{"compound": "orthorhombic Sc5Si2Sb2", "space_group": "Cmce", "method": "r2SCAN meta-GGA", "formation energy from the elements [eV per atom]": -0.98}
{"compound": "rhombohedral Pt4Os", "space_group": "R-3m", "method": "optB86b-vdW", "formation energy from the elements [eV per atom]": 0.04}